We ran DFT-r2SCAN on Sc8SiSe4S3 in R-3m and found that its interband part of Im ε(ω) at a photon energy of 0.5 eV is 30, its interband part of Im ε(ω) at a photon energy of 0.75 eV is 7.7, its interband part of Im ε(ω) at a photon energy of 1 eV is 10, its interband part of Im ε(ω) at a photon energy of 1.25 eV is 16, its interband part of Im ε(ω) at a photon energy of 1.5 eV is 7.5 and its interband part of Im ε(ω) at a photon energy of 2 eV is 5.9.
We ran DFT-r2SCAN on Ga2PdSrSi in Imm2 and found that its interband part of Im ε(ω) at a photon energy of 3 eV is 15 and its interband part of Im ε(ω) at a photon energy of 5 eV is 6.5.
We ran DFT-r2SCAN on Ga3RuY in Pm-3m and found that its interband part of Im ε(ω) at a photon energy of 3 eV is 15 and its interband part of Im ε(ω) at a photon energy of 5 eV is 10.
When AuScSr in P4/nmm is calculated with DFT-r2SCAN, the interband part of Im ε(ω) at a photon energy of 3 eV is 6.3 and the interband part of Im ε(ω) at a photon energy of 5 eV is 5.9.
When Ir4Rh5W in P1 is calculated with DFT-r2SCAN, the interband part of Im ε(ω) at a photon energy of 0.5 eV is 248, the interband part of Im ε(ω) at a photon energy of 0.75 eV is 142, the interband part of Im ε(ω) at a photon energy of 1 eV is 89, the interband part of Im ε(ω) at a photon energy of 1.25 eV is 62, the interband part of Im ε(ω) at a photon energy of 1.5 eV is 51 and the interband part of Im ε(ω) at a photon energy of 2 eV is 39.
We ran DFT-r2SCAN on GaInIr2Fe2Ti2 in P-4m2 and found that its interband part of Im ε(ω) at a photon energy of 0.5 eV is 54, its interband part of Im ε(ω) at a photon energy of 0.75 eV is 41, its interband part of Im ε(ω) at a photon energy of 1 eV is 31, its interband part of Im ε(ω) at a photon energy of 1.25 eV is 28, its interband part of Im ε(ω) at a photon energy of 1.5 eV is 22 and its interband part of Im ε(ω) at a photon energy of 2 eV is 19.
When PdRh2Mg3 in Cmmm is calculated with DFT-r2SCAN, the interband part of Im ε(ω) at a photon energy of 3 eV is 8.5 and the interband part of Im ε(ω) at a photon energy of 5 eV is 5.2.
When CuRh in Pmmn is calculated with DFT-r2SCAN, the interband part of Im ε(ω) at a photon energy of 0.5 eV is 113, the interband part of Im ε(ω) at a photon energy of 0.75 eV is 74, the interband part of Im ε(ω) at a photon energy of 1 eV is 63, the interband part of Im ε(ω) at a photon energy of 1.25 eV is 57, the interband part of Im ε(ω) at a photon energy of 1.5 eV is 42 and the interband part of Im ε(ω) at a photon energy of 2 eV is 26.
When NiY3Ge3 in C2/m is calculated with DFT-r2SCAN, the interband part of Im ε(ω) at a photon energy of 3 eV is 13 and the interband part of Im ε(ω) at a photon energy of 5 eV is 10.
We ran DFT-r2SCAN on Pt6RhMo in C2/m and found that its interband part of Im ε(ω) at a photon energy of 0.5 eV is 166, its interband part of Im ε(ω) at a photon energy of 0.75 eV is 133, its interband part of Im ε(ω) at a photon energy of 1 eV is 122, its interband part of Im ε(ω) at a photon energy of 1.25 eV is 89, its interband part of Im ε(ω) at a photon energy of 1.5 eV is 61 and its interband part of Im ε(ω) at a photon energy of 2 eV is 37.
We ran DFT-r2SCAN on PtRhNb14 in Cmmm and found that its interband part of Im ε(ω) at a photon energy of 0.5 eV is 137, its interband part of Im ε(ω) at a photon energy of 0.75 eV is 90, its interband part of Im ε(ω) at a photon energy of 1 eV is 62, its interband part of Im ε(ω) at a photon energy of 1.25 eV is 47, its interband part of Im ε(ω) at a photon energy of 1.5 eV is 35 and its interband part of Im ε(ω) at a photon energy of 2 eV is 26.
When Ga4PdRhY2 in Amm2 is calculated with DFT-r2SCAN, the interband part of Im ε(ω) at a photon energy of 0.5 eV is 47, the interband part of Im ε(ω) at a photon energy of 0.75 eV is 30, the interband part of Im ε(ω) at a photon energy of 1 eV is 19, the interband part of Im ε(ω) at a photon energy of 1.25 eV is 21, the interband part of Im ε(ω) at a photon energy of 1.5 eV is 24 and the interband part of Im ε(ω) at a photon energy of 2 eV is 17.
When Zn4AgY5 in P4/mmm is calculated with DFT-r2SCAN, the interband part of Im ε(ω) at a photon energy of 0.5 eV is 33, the interband part of Im ε(ω) at a photon energy of 0.75 eV is 27, the interband part of Im ε(ω) at a photon energy of 1 eV is 20, the interband part of Im ε(ω) at a photon energy of 1.25 eV is 18, the interband part of Im ε(ω) at a photon energy of 1.5 eV is 19 and the interband part of Im ε(ω) at a photon energy of 2 eV is 15.
We ran DFT-r2SCAN on NbAu8 in I4/mmm and found that its interband part of Im ε(ω) at a photon energy of 0.5 eV is 115, its interband part of Im ε(ω) at a photon energy of 0.75 eV is 61, its interband part of Im ε(ω) at a photon energy of 1 eV is 34, its interband part of Im ε(ω) at a photon energy of 1.25 eV is 32, its interband part of Im ε(ω) at a photon energy of 1.5 eV is 23 and its interband part of Im ε(ω) at a photon energy of 2 eV is 15.
We ran DFT-r2SCAN on Ga2Rh2La in P4/nmm and found that its interband part of Im ε(ω) at a photon energy of 0.5 eV is 57, its interband part of Im ε(ω) at a photon energy of 0.75 eV is 49, its interband part of Im ε(ω) at a photon energy of 1 eV is 41, its interband part of Im ε(ω) at a photon energy of 1.25 eV is 34, its interband part of Im ε(ω) at a photon energy of 1.5 eV is 24 and its interband part of Im ε(ω) at a photon energy of 2 eV is 19.
When Sc3Rh4In in R-3m is calculated with DFT-r2SCAN, the interband part of Im ε(ω) at a photon energy of 0.5 eV is 92, the interband part of Im ε(ω) at a photon energy of 0.75 eV is 73, the interband part of Im ε(ω) at a photon energy of 1 eV is 51, the interband part of Im ε(ω) at a photon energy of 1.25 eV is 26, the interband part of Im ε(ω) at a photon energy of 1.5 eV is 19 and the interband part of Im ε(ω) at a photon energy of 2 eV is 12.